Relaxed structures from a DFT study of these cases:
- an O vacancy with added N near the interface of La-doped HfO2/SiO2 on Si(001)
- an O vacancy near the interface of La-doped HfO2/SiO2 on Si(001)

They can include metastable forms and reference structures, such as a clean host or a free molecule. Learned potentials proposed many of the starting structures, and made any amorphous part.

A periodic cell (H4Hf29La4NO127Si122, charge -1), relaxed in r2SCAN:
287
Lattice="10.8885 0 0 0 10.8885 0 -0.2157 0.2866 38.3443" pbc="T T T"
Si 7.322 1.486 0.141
Si 3.519 9.465 0.292
Si 6.404 6.607 0.356
Si 9.232 3.965 0.452
Si 4.269 4.346 0.513
Si 1.603 6.995 0.464
Si 9.915 10.024 0.499
Si 0.656 0.947 0.616
Si 5.49 2.611 1.499
Si 5.278 8.319 1.545
Si 7.994 5.497 1.713
Si 10.839 8.195 1.665
Si 2.466 0.022 1.785
Si 8.212 0.075 1.799
Si 10.721 2.77 1.826
Si 2.736 5.506 1.863
Si 3.998 1.404 2.954
Si 6.69 4.044 3.043
Si 9.408 6.866 3.015
Si 6.691 9.589 2.982
Si 1.276 4.131 3.1
Si 4.039 6.965 3.124
Si 1.217 9.52 3.182
Si 9.401 1.472 3.254
Si 5.321 0.046 4.376
Si 2.656 2.749 4.408
Si 5.36 5.484 4.406
Si 10.764 5.505 4.42
Si 8.042 8.219 4.386
Si 10.771 0.04 4.515
Si 8.004 2.8 4.539
Si 2.62 8.214 4.518
Si 1.288 1.401 5.823
Si 6.64 1.394 5.824
Si 3.973 4.142 5.78
Si 9.413 4.161 5.831
Si 1.234 6.839 5.828
Si 6.722 6.834 5.789
Si 3.989 9.598 5.818
Si 9.38 9.561 5.811
Si 5.299 2.779 7.179
Si 10.775 2.77 7.162
Si 2.602 5.469 7.167
Si 8.062 5.506 7.207
Si 5.339 8.198 7.152
Si 10.76 8.219 7.179
Si 2.629 10.932 7.205
Si 8.028 10.921 7.166
Si 9.397 1.395 8.526
Si 1.236 4.124 8.534
Si 3.966 6.84 8.528
Si 6.684 9.564 8.531
Si 3.954 1.426 8.566
Si 6.676 4.127 8.553
Si 9.42 6.868 8.562
Si 1.245 9.567 8.563
Si 8.019 2.734 9.908
Si 2.557 2.76 9.912
Si 5.309 5.488 9.926
Si 10.789 5.499 9.901
Si 2.6 8.17 9.92
Si 8.039 8.219 9.903
Si 5.342 10.945 9.889
Si 10.774 10.955 9.916
Si 9.418 4.107 11.204
Si 3.987 9.573 11.218
Si 1.217 1.437 11.331
Si 6.646 1.399 11.33
Si 3.897 4.12 11.264
Si 1.254 6.806 11.334
Si 6.699 6.853 11.277
Si 9.398 9.586 11.251
Si 8.075 5.428 12.568
Si 5.338 8.247 12.613
Si 10.737 8.21 12.606
Si 2.641 10.913 12.59
Si 5.183 2.755 12.657
Si 10.726 2.847 12.688
Si 2.57 5.385 12.744
Si 8.071 10.934 12.658
Si 6.617 4.137 13.895
Si 9.459 6.743 13.941
Si 3.991 6.847 13.936
Si 1.239 9.597 13.912
Si 9.376 1.469 14.035
Si 6.723 9.568 14.027
Si 3.839 1.383 14.116
Si 1.164 4.079 14.259
Si 0.262 0.434 15.152
Si 7.908 7.886 15.211
Si 2.418 8.022 15.193
Si 5.555 0.277 15.311
Si 7.689 2.603 15.283
Si 5.595 5.758 15.263
Si 1.941 2.147 15.457
Si 0.11 5.833 15.555
O 6.746 6.848 15.746
O 1.314 6.94 15.69
O 6.633 1.433 15.751
O 8.874 8.363 16.45
H 5.006 5.154 16.485
O 3.148 8.607 16.523
H 10.738 10.806 16.473
O 8.084 3.477 16.591
O 4.998 10.504 16.691
O 10.41 5.631 17.02
O 2.069 2.332 17.11
Si 3.773 9.77 17.438
O 2.621 10.809 17.809
Si 8.901 8.321 18.063
Si 8.139 3.864 18.158
Si 1.909 1.271 18.358
O 7.375 5.282 18.476
O 7.372 7.997 18.491
O 9.41 9.777 18.53
O 0.34 0.888 18.608
O 9.664 4.016 18.601
Si 10.336 5.52 18.795
O 9.789 7.166 18.83
O 4.367 9.098 18.774
O 7.42 2.678 18.969
O 1.076 5.588 19.066
O 5.231 6.647 19.13
Si 6.853 6.632 19.212
Si 10.302 10.762 19.468
O 2.562 1.751 19.748
Si 4.346 7.832 19.792
O 5.761 0.931 19.97
O 2.883 7.226 20.114
O 3.26 4.634 20.235
Si 6.591 2.266 20.28
Si 2.127 5.793 20.266
O 0.391 9.698 20.263
O 9.402 0.662 20.515
O 5.659 3.572 20.63
N 9.762 5.318 20.749
O 7.301 6.764 20.76
O 2.953 9.975 20.802
O 5.171 8.492 21.056
Hf 4.806 10.604 21.176
Si 4.408 4.324 21.34
O 0.66 3.193 21.352
La 10.117 7.621 21.423
Si 1.513 9.911 21.459
O 7.51 2.151 21.619
O 8.478 9.29 21.589
Hf 2.211 2.1 21.698
O 1.282 5.716 21.673
Si 0.005 4.594 21.764
O 5.074 5.64 21.974
Hf 8.386 0.344 22.191
La 7.722 4.753 22.232
O 1.192 0.409 22.252
Hf 6.896 8.302 22.293
O 3.94 0.966 22.385
O 1.25 8.651 22.384
O 3.661 3.462 22.492
O 6.322 10.407 22.548
O 8.018 6.86 23.121
O 10.275 4.386 23.286
O 9.718 0.562 23.564
O 2.904 6.967 23.566
Hf 4.673 6.329 23.845
O 10.366 7.58 23.763
O 1.957 2.145 23.941
O 5.526 8.068 23.877
O 5.912 2.266 24.235
Hf 4.035 1.78 24.256
O 6.326 4.992 24.267
Hf 1.351 7.881 24.332
O 7.732 9.21 24.345
Hf 0.577 0.821 24.515
O 1.459 9.916 24.899
Hf 8.796 7.592 24.954
O 4.168 10.805 24.992
O 1.037 5.903 25.15
Hf 5.957 9.807 25.141
Hf 10.723 4.321 25.34
O 9.135 5.597 25.548
O 10.436 2.211 25.644
Hf 6.093 3.664 25.688
O 4.297 5.841 25.771
O 4.238 2.779 26.164
O 2.312 7.901 26.242
O 9.955 8.506 26.305
O 7.834 3.119 26.398
O 4.892 8.721 26.486
Hf 2.852 9.862 26.509
O 1.954 0.892 26.631
O 6.703 10.94 26.594
O 1.58 3.987 26.738
Hf 2.414 5.887 26.675
O 7.511 7.427 26.795
O 6.372 5.081 27.267
Hf 5.466 6.91 27.273
Hf 9.244 2.024 27.378
O 9.982 4.136 27.408
Hf 8.353 5.446 27.455
O 9.726 10.947 27.697
Hf 3.221 2.013 27.757
O 4.102 10.913 27.911
Hf 9.038 8.783 27.998
O 3.86 5.978 28.202
O 1.146 6.164 28.285
O 1.754 9.582 28.366
Hf 6.188 0.364 28.474
Hf 0.728 4.102 28.703
O 9.287 6.792 28.667
O -0.093 2.178 28.751
O 7.654 1.801 28.866
O 5.082 2.146 29.004
O 7.447 9.642 29.005
O 2.561 3.416 29.101
Hf 0.385 11.079 29.102
O 5.818 7.264 29.233
O 8.11 4.619 29.348
O 2.301 0.947 29.526
O 10.388 9.185 29.465
Hf 1.198 7.744 29.617
O 3.254 8.038 29.742
Hf 3.28 10.061 29.923
Hf 6.745 3.304 30.055
O 5.282 10.237 30.114
Hf 4.174 6.189 30.151
O 5.157 4.461 30.448
O -0.003 4.656 30.586
Hf 6.494 8.65 30.588
Hf 9.132 5.91 30.721
O 2.212 5.819 30.757
O 8.136 7.633 30.846
O -0.123 7.156 30.952
O -0.034 0.548 31.123
La 3.624 2.377 31.078
O 1.548 9.249 31.149
O 6.148 2.034 31.594
O 1.222 2.929 31.718
Si 1.376 4.713 31.727
O 5.137 7.441 31.696
O 7.892 4.31 31.773
O 3.377 10.923 31.827
La 9.813 8.968 31.933
Si 0.086 1.815 32.128
O 9.469 2.363 32.21
O 7.285 9.611 32.422
O 2.995 4.35 32.466
O 9.316 6.586 32.885
Si 8.52 3.419 32.979
Hf 2.317 9.722 33.011
O 0.717 5.275 33.091
Si 6.067 1.996 33.216
Si 4.651 7.455 33.258
O 3.122 7.953 33.308
O 4.856 3.063 33.567
O 0.522 1.365 33.653
Si 3.999 4.472 33.726
O 4.813 5.89 33.73
O 5.809 0.491 33.758
O 7.422 2.594 33.84
Si 10.195 5.632 33.812
O 0.326 9.754 33.828
Si 6.503 9.884 33.824
O 9.38 4.243 34.05
O 5.52 8.591 34.04
O 3.082 10.664 34.605
Si 0.056 11.106 34.73
O 3.246 4.433 35.131
O 9.434 0.538 35.237
O 7.401 9.9 35.191
O 10.533 6.175 35.298
Si 2.626 0.401 35.993
O 2.777 2.017 36.031
O 1.001 11.024 36.044
Si 8.253 10.824 36.211
Si 2.511 3.583 36.276
O 0.958 4.053 36.306
Si 0.086 5.39 36.635
O 7.26 0.981 37.013
O 3.444 10.619 37.243
O 9.041 9.963 37.351
O 9.677 4.95 37.485
O 0.928 6.46 37.49
H 6.823 7.422 37.465
H 0.807 1.784 37.646
O 3.166 3.973 37.682
O 7.991 3.115 38.216
O 5.079 5.756 38.228
O 2.377 8.458 38.244

A periodic cell (H4Hf29La4NO127Si122, charge +1), relaxed in r2SCAN:
287
Lattice="10.8885 0 0 0 10.8885 0 -0.2157 0.2866 38.3443" pbc="T T T"
Si 7.345 1.513 0.152
Si 6.436 6.611 0.322
Si 3.563 9.488 0.284
Si 9.25 3.978 0.469
Si 4.304 4.361 0.5
Si 1.648 7.026 0.451
Si 9.948 10.047 0.492
Si 0.692 0.968 0.605
Si 5.532 2.64 1.495
Si 5.33 8.336 1.513
Si -0.006 8.22 1.647
Si 8.017 5.517 1.707
Si 2.51 0.048 1.77
Si 8.255 0.102 1.793
Si 10.765 2.791 1.814
Si 2.782 5.534 1.843
Si 4.046 1.425 2.935
Si 6.733 4.065 3.04
Si 9.454 6.886 2.986
Si 6.741 9.605 2.956
Si 1.328 4.154 3.074
Si 4.094 6.989 3.097
Si 9.454 1.492 3.243
Si 1.267 9.541 3.163
Si 5.379 0.068 4.346
Si 2.712 2.778 4.381
Si 5.411 5.513 4.388
Si 10.82 5.532 4.383
Si 8.099 8.244 4.356
Si 10.83 0.065 4.496
Si 8.064 2.826 4.524
Si 2.681 8.239 4.491
Si 1.354 1.429 5.793
Si 6.7 1.413 5.795
Si 4.029 4.168 5.753
Si 9.485 4.192 5.799
Si 1.294 6.86 5.791
Si 6.787 6.862 5.758
Si 4.056 9.623 5.786
Si 9.439 9.583 5.78
Si 8.095 0.057 7.133
Si -0.036 2.807 7.127
Si 5.365 2.807 7.141
Si 2.664 5.498 7.133
Si 5.414 8.232 7.118
Si 10.827 8.244 7.136
Si 2.704 0.075 7.165
Si 8.137 5.539 7.165
Si 9.471 1.43 8.473
Si 4.031 1.452 8.53
Si 1.319 4.149 8.51
Si 6.756 4.155 8.495
Si 4.04 6.87 8.477
Si 9.493 6.899 8.524
Si 1.321 9.594 8.504
Si 6.759 9.592 8.507
Si -0.025 0.108 9.841
Si 5.423 0.095 9.859
Si 2.655 2.789 9.887
Si 8.092 2.762 9.851
Si -0.024 5.532 9.857
Si 5.398 5.521 9.857
Si 2.687 8.214 9.861
Si 8.122 8.249 9.874
Si 9.489 4.132 11.142
Si 4.041 4.14 11.213
Si 6.763 6.877 11.228
Si 4.063 9.612 11.178
Si 9.491 9.652 11.18
Si 1.306 1.444 11.278
Si 6.734 1.44 11.296
Si 1.348 6.848 11.259
Si 8.127 5.431 12.505
Si -0.029 8.299 12.507
Si 8.169 0.095 12.607
Si 10.796 2.847 12.597
Si 2.707 5.432 12.63
Si 5.416 8.288 12.562
Si 2.74 10.953 12.571
Si 5.314 2.799 12.665
Si 9.51 6.845 13.744
Si 4.083 6.876 13.887
Si 1.346 9.631 13.899
Si 9.464 1.506 14.009
Si 6.753 4.156 13.958
Si 6.807 9.624 13.958
Si 3.949 1.426 14.106
Si 1.324 4.068 14.057
Si 0.353 0.475 15.11
Si 0.241 5.853 15.112
Si 7.973 7.925 15.104
Si 5.674 5.801 15.232
Si 2.513 8.028 15.165
Si 5.669 0.313 15.295
Si 2.018 2.185 15.405
Si 7.839 2.612 15.37
O 1.361 6.948 15.618
O 6.83 6.901 15.696
O 6.744 1.454 15.807
O 8.925 8.381 16.367
H 5.067 5.243 16.469
O 10.415 5.426 16.528
H -0.038 10.912 16.465
O 3.233 8.531 16.561
O 5.098 10.462 16.648
O 8.346 3.346 16.76
O 2.052 2.367 17.083
Si 3.84 9.779 17.372
O 2.668 10.824 17.654
Si 9.002 8.34 17.959
Si 10.599 5.67 18.088
Si 8.255 3.967 18.243
Si 1.992 1.262 18.291
O 7.335 5.304 18.32
O 9.511 9.782 18.431
O 1.254 5.606 18.579
O 10.013 7.148 18.552
O 7.551 7.979 18.571
O 0.471 0.835 18.734
O 9.722 4.49 18.803
O 4.37 9.235 18.83
O 5.303 6.725 19.052
O 7.655 2.846 19.222
Si 6.924 6.606 19.192
Si 10.359 10.684 19.473
O 2.762 1.716 19.639
Si 4.365 7.852 19.701
O 5.843 0.955 19.884
Si 2.181 5.785 19.883
O 2.867 7.258 19.922
O 3.364 4.71 20
Si 6.648 2.266 20.335
O 0.324 9.536 20.299
O 9.403 0.56 20.495
O 5.633 3.519 20.715
O 7.386 6.571 20.744
O 2.824 10.137 20.907
O 5.103 8.443 21.038
Hf 4.834 10.578 21.022
O 1.116 5.58 21.143
O 0.731 2.905 21.172
Si 4.271 4.242 21.262
La 9.926 7.339 21.527
Si 1.397 9.742 21.53
Hf 2.263 1.684 21.578
O 7.473 2.05 21.721
Si 0.286 4.284 21.735
O 8.505 9.12 21.679
N 9.625 4.772 22.144
O 4.897 5.47 22.132
Hf 8.4 0.23 22.165
O 3.355 3.352 22.232
O 6.357 10.367 22.33
O 1.027 0.221 22.357
O 4.079 0.941 22.355
Hf 6.794 8.262 22.35
O 1.19 8.43 22.39
La 7.218 4.468 22.663
O 7.805 6.773 23.175
O 10.729 4.354 23.342
O 9.615 0.497 23.64
O 2.62 6.682 23.67
O 10.204 7.49 23.776
O 5.245 8.122 23.815
O 1.961 1.983 23.905
Hf 4.477 6.339 23.94
O 5.699 2.739 24.056
Hf 3.975 1.778 24.233
O 7.528 9.097 24.335
Hf 1.173 7.803 24.426
Hf 0.503 0.756 24.553
O 6.215 5.237 24.579
O 1.365 9.845 24.925
Hf 8.613 7.475 24.987
O 4.168 10.82 25.003
Hf 5.826 9.698 25.274
O 0.788 5.964 25.394
Hf 10.653 4.264 25.547
O 8.978 5.476 25.569
O 10.346 2.185 25.668
Hf 5.908 3.724 25.857
O 4.148 5.768 25.873
O 4.166 2.654 26.19
O 2.222 7.868 26.287
O 9.803 8.454 26.275
O 7.636 2.975 26.375
O 1.85 0.852 26.637
O 4.745 8.642 26.565
Hf 2.728 9.83 26.572
O 6.631 10.872 26.649
O 1.464 3.953 26.79
Hf 2.282 5.88 26.793
O 7.377 7.385 26.817
Hf 9.097 1.958 27.407
O 6.286 5.031 27.438
Hf 5.348 6.849 27.376
O 9.845 4.091 27.487
Hf 8.273 5.465 27.554
O 9.63 10.905 27.712
Hf 3.119 1.952 27.815
O 4.011 10.874 27.929
Hf 8.954 8.794 28.015
O 3.748 5.939 28.3
O 1.023 6.106 28.386
O 1.659 9.551 28.387
Hf 6.091 0.344 28.527
O 9.2 6.814 28.694
O 10.673 2.131 28.774
Hf 0.617 4.037 28.818
O 7.565 1.788 28.904
O 4.977 2.116 29.034
O 7.365 9.62 29.041
O 2.459 3.38 29.134
Hf 0.287 11.049 29.162
O 5.728 7.241 29.297
O 8.049 4.623 29.424
O 2.204 0.911 29.543
O 10.294 9.163 29.497
Hf 1.1 7.715 29.697
O 3.164 8.01 29.778
Hf 3.187 10.025 29.971
Hf 6.673 3.303 30.125
O 5.195 10.217 30.14
Hf 4.085 6.178 30.256
O 5.082 4.442 30.496
O -0.092 4.637 30.65
Hf 6.423 8.644 30.649
O 2.115 5.817 30.82
Hf 9.044 5.893 30.833
O 8.053 7.61 30.896
O 10.673 7.146 31.028
La 3.553 2.343 31.142
O -0.128 0.537 31.158
O 1.465 9.244 31.171
O 6.084 2.008 31.626
O 1.157 2.908 31.728
O 5.056 7.457 31.74
O 7.815 4.277 31.839
Si 1.309 4.69 31.793
O 3.293 10.905 31.845
La 9.721 8.958 32.018
Si 0.024 1.797 32.175
O 9.416 2.358 32.279
O 2.928 4.334 32.495
O 7.21 9.595 32.456
O 9.229 6.544 32.939
Si 8.45 3.394 33.056
O 0.63 5.231 33.145
Hf 2.251 9.705 33.068
Si 5.997 1.968 33.256
Si 4.589 7.447 33.316
O 3.056 7.934 33.353
O 4.784 3.041 33.573
O 0.507 1.334 33.671
O 4.769 5.871 33.725
O 5.728 0.464 33.784
Si 3.945 4.46 33.756
O 7.349 2.556 33.89
Si 10.12 5.607 33.883
O 0.271 9.734 33.862
Si 6.444 9.871 33.876
O 9.292 4.229 34.129
O 5.466 8.574 34.093
O 3.036 10.662 34.609
Si 0.022 11.096 34.77
O 9.398 0.547 35.235
O 3.207 4.451 35.157
O 7.374 9.904 35.21
O 10.496 6.191 35.33
Si 2.606 0.411 36.009
O 2.738 2.027 35.999
O 0.982 11.01 36.066
Si 8.23 10.834 36.236
Si 2.487 3.586 36.307
O 0.94 4.071 36.334
Si 0.091 5.423 36.67
O 7.24 0.992 37.021
O 3.464 10.647 37.227
O 9.048 9.978 37.349
H 6.866 7.413 37.431
O 9.687 5.008 37.523
O 0.972 6.497 37.469
H 0.841 1.809 37.637
O 3.183 3.949 37.695
O 8.035 3.122 38.197
O 5.106 5.762 38.189
O 2.424 8.484 38.222

A periodic cell (H4Hf29La4NO127Si122, net moment 1 μB), relaxed in r2SCAN:
287
Lattice="10.8885 0 0 0 10.8885 0 -0.2157 0.2866 38.3443" pbc="T T T"
Si 7.359 1.492 0.116
Si 6.423 6.605 0.307
Si 3.556 9.481 0.286
Si 9.256 3.975 0.446
Si 1.64 7.01 0.433
Si 4.288 4.349 0.502
Si 9.953 10.041 0.485
Si 0.691 0.966 0.591
Si 5.529 2.623 1.482
Si 5.316 8.325 1.516
Si 10.877 8.211 1.644
Si 8.012 5.512 1.689
Si 2.495 0.041 1.771
Si 8.248 0.089 1.785
Si 10.755 2.781 1.808
Si 2.769 5.528 1.848
Si 4.033 1.419 2.923
Si 6.727 9.599 2.946
Si 6.722 4.057 3.017
Si 9.438 6.881 2.974
Si 1.31 4.147 3.067
Si 4.078 6.984 3.095
Si 9.436 1.486 3.23
Si 1.251 9.535 3.158
Si 5.359 0.06 4.339
Si 8.08 8.236 4.35
Si 2.693 2.768 4.374
Si 5.396 5.5 4.379
Si 10.798 5.524 4.378
Si 10.808 0.055 4.492
Si 8.043 2.819 4.514
Si 2.66 8.234 4.49
Si 4.007 4.16 5.742
Si 6.763 6.854 5.747
Si 1.328 1.422 5.782
Si 6.676 1.409 5.782
Si 9.457 4.185 5.788
Si 1.269 6.855 5.781
Si 4.03 9.618 5.779
Si 9.415 9.577 5.772
Si 5.337 2.797 7.135
Si 10.819 2.796 7.119
Si 2.637 5.49 7.124
Si 5.384 8.221 7.11
Si 10.8 8.235 7.132
Si 8.065 10.939 7.126
Si 2.672 0.066 7.162
Si 8.107 5.529 7.161
Si 3.997 1.445 8.52
Si 9.437 1.421 8.465
Si 1.282 4.144 8.491
Si 6.724 4.146 8.489
Si 4.007 6.862 8.469
Si 9.46 6.892 8.514
Si 1.287 9.585 8.499
Si 6.723 9.586 8.491
Si 5.385 0.083 9.849
Si 10.821 0.095 9.841
Si 10.828 5.521 9.849
Si 2.609 2.782 9.87
Si 8.056 2.751 9.851
Si 5.359 5.508 9.852
Si 2.65 8.203 9.859
Si 8.084 8.244 9.861
Si 9.455 4.121 11.135
Si 3.986 4.131 11.197
Si 6.728 6.871 11.21
Si 4.023 9.606 11.169
Si 9.441 9.642 11.177
Si 1.262 1.443 11.264
Si 6.689 1.426 11.286
Si 1.307 6.835 11.253
Si 8.086 5.425 12.492
Si 5.38 8.277 12.55
Si 10.802 8.277 12.502
Si 5.244 2.776 12.643
Si 10.756 2.839 12.602
Si 2.66 5.416 12.632
Si 2.691 10.952 12.555
Si 8.121 10.974 12.614
Si 9.47 6.817 13.753
Si 6.679 4.146 13.899
Si 4.039 6.874 13.866
Si 1.282 9.636 13.861
Si 9.412 1.507 14.009
Si 6.758 9.607 13.956
Si 3.884 1.414 14.105
Si 1.281 4.054 14.069
Si 0.293 0.457 15.112
Si 0.209 5.842 15.148
Si 7.93 7.906 15.106
Si 2.467 8.052 15.125
Si 5.618 5.78 15.212
Si 5.603 0.292 15.295
Si 7.75 2.626 15.335
Si 1.959 2.17 15.445
O 1.334 6.958 15.556
O 6.783 6.868 15.651
O 6.682 1.444 15.751
O 8.882 8.359 16.349
H 5.015 5.208 16.44
H 10.769 10.838 16.436
O 3.166 8.588 16.491
O 10.452 5.424 16.57
O 5.036 10.465 16.643
O 8.178 3.442 16.674
O 1.996 2.369 17.1
Si 3.771 9.788 17.385
O 2.619 10.857 17.649
Si 8.898 8.307 17.96
Si 8.097 3.965 18.215
Si 10.493 5.609 18.166
Si 1.889 1.255 18.329
O 7.217 5.319 18.365
O 9.436 9.736 18.424
O 7.405 7.979 18.465
O 0.345 0.817 18.613
O 9.857 7.088 18.551
O 9.595 4.375 18.694
O 1.089 5.575 18.782
O 4.275 9.181 18.79
O 5.159 6.723 19.044
O 7.443 2.779 19.063
Si 6.778 6.65 19.192
Si 10.281 10.679 19.448
O 2.575 1.676 19.718
Si 4.239 7.85 19.749
O 5.65 0.976 19.864
O 2.765 7.225 19.991
O 3.196 4.657 20.125
Si 2.029 5.772 20.095
Si 6.495 2.276 20.272
O 0.299 9.58 20.261
O 9.315 0.581 20.428
O 5.551 3.577 20.662
O 7.22 6.724 20.732
O 2.826 9.911 20.885
O 5.052 8.464 21.026
Hf 4.712 10.593 21.074
O 0.615 3.113 21.236
Si 4.242 4.309 21.316
O 1.073 5.673 21.407
La 9.886 7.354 21.496
Si 1.366 9.793 21.508
O 7.38 2.066 21.61
N 9.4 5 21.59
O 8.407 9.175 21.621
Hf 2.114 1.959 21.676
Si 0.02 4.415 21.965
Hf 8.291 0.264 22.101
O 4.862 5.598 22.063
O 1.02 0.328 22.243
Hf 6.743 8.28 22.318
O 3.913 0.935 22.351
O 3.453 3.414 22.402
O 6.263 10.395 22.376
La 7.319 4.56 22.491
O 1.061 8.578 22.474
O 7.748 6.799 23.178
O 9.542 0.56 23.539
O 0.096 4.155 23.561
O 2.594 6.831 23.761
O 10.181 7.424 23.767
O 5.241 8.146 23.83
O 1.945 1.969 23.947
Hf 4.446 6.377 23.923
O 5.809 2.494 24.123
Hf 3.986 1.768 24.22
O 7.539 9.116 24.345
Hf 0.395 0.808 24.464
O 6.112 5.119 24.481
Hf 1.094 7.911 24.482
Hf 8.604 7.463 24.967
O 1.308 9.984 25.002
O 4.11 10.828 25.053
Hf 5.847 9.748 25.249
Hf 10.726 4.314 25.509
O 8.974 5.456 25.545
O 0.744 6.09 25.501
O 10.393 2.162 25.712
Hf 5.984 3.645 25.798
O 4.159 5.917 25.881
O 4.176 2.675 26.192
O 9.856 8.455 26.223
O 2.225 7.98 26.319
O 7.723 3.021 26.45
O 4.825 8.689 26.583
Hf 2.781 9.893 26.596
O 6.663 10.928 26.618
O 1.54 4.032 26.797
Hf 2.308 5.974 26.784
O 7.427 7.362 26.808
O 1.805 0.815 27.027
Hf 5.4 6.864 27.347
Hf 9.196 1.996 27.438
O 6.287 5.026 27.365
O 9.903 4.106 27.527
Hf 8.285 5.42 27.517
O 9.717 10.921 27.696
Hf 3.239 1.979 27.889
Hf 9.063 8.765 27.995
O 4.118 10.89 27.973
O 3.783 6.005 28.315
O 1.096 6.154 28.427
Hf 6.199 0.335 28.518
O 1.844 9.507 28.488
O 9.234 6.785 28.672
O -0.113 2.162 28.796
Hf 0.701 4.071 28.79
O 7.653 1.766 28.947
O 7.451 9.585 28.992
Hf 0.461 11.077 29.011
O 5.083 2.122 29.071
O 2.544 3.396 29.171
O 5.815 7.211 29.299
O 8.044 4.634 29.423
O 10.448 9.165 29.426
O 2.354 0.928 29.663
Hf 1.237 7.724 29.74
O 3.293 8.021 29.955
Hf 3.326 10.038 30.015
Hf 6.74 3.272 30.14
O 5.327 10.226 30.166
Hf 4.184 6.153 30.253
O 5.14 4.407 30.545
Hf 6.508 8.613 30.621
O -0.023 4.64 30.66
O 2.216 5.783 30.849
Hf 9.115 5.899 30.785
O 8.169 7.65 30.88
O -0.146 7.151 31.003
O -0.017 0.525 31.076
La 3.63 2.338 31.188
O 1.508 9.208 31.273
O 6.14 1.992 31.673
O 1.222 2.907 31.753
O 7.904 4.234 31.831
Si 1.374 4.678 31.797
O 5.209 7.39 31.772
La 9.844 9.022 31.912
O 3.421 10.836 31.92
Si 0.102 1.756 32.12
O 9.481 2.282 32.273
O 7.285 9.597 32.453
O 2.997 4.304 32.562
O 9.273 6.503 32.899
Si 8.541 3.35 33.036
Hf 2.338 9.637 33.086
O 0.719 5.252 33.155
Si 6.077 1.953 33.294
Si 4.707 7.407 33.325
O 3.17 7.88 33.379
O 0.573 1.28 33.634
O 4.87 3.022 33.66
O 5.814 0.451 33.839
Si 4.031 4.444 33.794
Si 10.176 5.591 33.837
O 4.875 5.839 33.785
O 7.442 2.537 33.91
O 0.333 9.683 33.898
Si 6.521 9.851 33.861
O 9.403 4.181 34.104
O 5.559 8.55 34.115
O 3.111 10.631 34.651
Si 0.087 11.066 34.746
O 9.471 0.542 35.249
O 3.294 4.456 35.212
O 7.447 9.87 35.214
O 10.505 6.181 35.309
Si 2.646 0.406 36.007
O 2.781 2.023 36.032
O 1.024 11.019 36.075
Si 8.29 10.818 36.204
Si 2.515 3.582 36.3
O 0.964 4.06 36.313
Si 0.103 5.405 36.627
O 7.293 0.978 37.008
O 3.486 10.661 37.268
H 6.84 7.414 37.416
O 9.072 9.963 37.357
O 9.708 4.985 37.51
O 0.968 6.475 37.467
H 0.834 1.813 37.627
O 3.136 3.936 37.739
O 8.023 3.124 38.206
O 5.091 5.753 38.2
O 2.419 8.474 38.233
